Calculated properties

formula & symmetry & method & mean atomic volume [Å3/atom] \\
\hline
Pb3Ga2O6 & I4/mmm & hybrid DFT (HSE06) & 14.1 \\